{"formula": "amorphous gallium zinc oxide with an atomic Ga:Zn ratio of 2:1", "case": "Ga atom (bonded to 4 O at 1.80 to 1.90 Å), melt-quench model no. 3, without defects", "xc": "HSE06 on r2SCAN geometries", "remark": "such values missed their lab check; a learned potential made the glass", "nuclear quadrupole coupling constant C_Q of ⁷¹Ga [MHz]": 16.5}
{"formula": "amorphous Ga2O3", "case": "Ga atom (bonded to 5 O; 3.32 Å from the defect) at an O vacancy (charge 0; the missing O was bonded to 3 Ga; nearest metals Ga at 2.1 Å, Ga at 2.1 Å, Ga at 2.3 Å, Ga at 3.0 Å and Ga at 3.2 Å)", "xc": "DFT (r2SCAN)", "remark": "such values missed their lab check; a learned potential made the glass", "nuclear quadrupole coupling constant C_Q of ⁷¹Ga [MHz]": 17.3, "EFG asymmetry parameter η": 0.49}
{"formula": "amorphous gallium zinc oxide with an atomic Ga:Zn ratio of 5:1", "case": "Ga atom (bonded to 4 O; to 5 O without the defect; 3.67 Å from the defect) at an O vacancy (charge +2; the missing O was bonded to 3 Ga and 1 Zn; nearest metals Zn at 2.3 Å, Ga at 2.4 Å, Ga at 2.5 Å, Ga at 2.6 Å and Ga at 3.2 Å)", "xc": "HSE06 on r2SCAN geometries", "remark": "such values missed their lab check; a learned potential made the glass; includes a lasting rearrangement of the glass", "nuclear quadrupole coupling constant C_Q of ⁷¹Ga [MHz]": -16.6}